DFT results

cubic Tc2VZr in Fm-3m, #225 / r2SCAN / bulk elastic modulus: 208 GPa
cubic ordered MgTe0.75Se0.25 in P-43m, #215 / r2SCAN+rVV10 / net spin moment: 0.00 μB/atom
In3SiCN3 in Pm / HSE06 / volume: 13.8 Å³/atom
hexagonal Ta2Hf3Ge3(0001) slab in P63/mcm, #193 / PBEsol / workfunction: 3.79 eV